* hexagonal MnNb₃Se₆ (space group P6₃22, No. 182), sulfur dopant on a selenium site (S_Se), 1 out of 24: r2SCAN+rVV10 (remark: doubtful: it includes the strain energy of another functional's geometry) substitution energy -0.57 eV
* Cu2CdGeS3Se (space group Cm), (010) surface, 3.9 Å film: HSE06 computed smallest direct gap 2.929 eV
* BaAgSb, (100) film, about 7 Å thick (on the ordered crystal's own axes), with Au for the outermost Ag: MS-B86bl density of states within about 0.2 eV of the Fermi level 0.500 states/eV per atom
* monoclinic Ni₄Sc₃P₄ (space group C2/m, No. 12): PBEsol density of states within about 0.4 eV of the Fermi level 0.364 states/eV per atom
* tetragonal ZnSrSb₂ (space group P4/nmm, No. 129), potassium dopant on a strontium site (K_Sr), 1 out of 8: MS1 (remark: doubtful: it includes the strain energy of another functional's geometry) substitution energy 1.47 eV
* monoclinic Sn₄Pt₄PdNi₃ (space group Cm, No. 8): r2SCAN energy of formation -0.26 eV per atom
* Ca4PAsBr2 (space group P2/m), neutral He interstitial, 32-atom cell: GW (G0W0 from r2SCAN) computed widest gap near the Fermi level 2.872 eV, computed gap between filled and empty levels 2.872 eV
* (101̄0)-oriented trigonal CoBaO₂ surface (space group P3₁21, No. 152), d_slab = 6.6 Å: MACE-MPA-0 (machine-learned potential) surface energy 0.79 J/m²
* (0 1 0)-oriented monoclinic TaTi₅N₆ surface (space group C2/m, No. 12), d_slab = 9.0 Å: PBEsol density of states within about 0.2 eV of the Fermi level 0.408 states/eV per atom
* HgKSe, (001) thin film, thickness t ≈ 7 Å (ordered-cell indices), Tl substitution at the outermost K sites: r2SCAN ionization potential 4.36 eV
* orthorhombic BiCaO₂I (space group Cmcm, No. 63): TASK computed band gap 4.29 eV
* tetragonal ZnSrSbF (space group P4/nmm, No. 129), neutral fluorine monovacancy (V_F), 32-atom supercell: r2SCAN mean outward shift of the defect site's first shell of neighbours 0.088 Å, largest shift of a host atom 0.088 Å
* (1 0 0)-oriented tetragonal Cu₃Ir surface (space group P4/nmm, No. 129), d_slab = 4.0 Å: PBEsol computed band gap 0.00 eV
* Ti12AgZn3 (space group P4/mmm), neutral Ti vacancy (site 4 of 5), 32-atom cell, from the pure elements: r2SCAN+SOC (remark: doubtful: it includes the strain energy of another functional's geometry) defect formation energy 2.10 eV
* (101̄0)-oriented hexagonal NiCo₅ surface (space group P6̄2m, No. 189), d_slab = 3.7 Å: r2SCAN+rVV10 work function 4.56 eV
* monoclinic Zn₂Si₂PAs₃ (space group C2, No. 5): PBEsol bulk modulus 80 GPa
* VCo8 (space group I4/mmm), neutral Co vacancy (next to 11 Co and 1 V), 27-atom cell, V-rich: r2SCAN (remark: doubtful) defect formation energy 1.76 eV
* (1 0 0)-oriented monoclinic InMg₆Ba₂ surface (space group C2/m, No. 12), d_slab = 15.9 Å: r2SCAN (remark: doubtful) density of states within about 0.2 eV of the Fermi level 0.557 states/eV per atom
* Au3Bi5Sb (space group P31m), (10-10) surface, 5.9 Å film: HSE06 (remark: doubtful: it includes the strain energy of another functional's geometry) surface energy 0.39 J/m²
* (112̄0)-oriented trigonal TlRbS surface (space group P3m1, No. 156), d_slab = 10.7 Å: r2SCAN+D3(BJ)-ATM electron affinity 2.00 eV
* (0 0 1)-oriented monoclinic GaLa₂N₃ surface (space group C2/c, No. 15), d_slab = 11.9 Å: PBEsol ionization potential 4.03 eV
* NaMg2AlS4 (space group I-42m), (100) surface, 15.0 Å film: OFR2 (remark: doubtful: it includes the strain energy of another functional's geometry) surface energy 0.81 J/m²
* Pt7Cu (space group Fm-3m), Bi substituting for Cu, 1 in 4: LDA density of states within about 0.4 eV of the Fermi level 1.120 states/eV per atom
* monoclinic Ru₅Cr (space group Cm, No. 8): r2SCAN elastic Debye temperature 565.1 K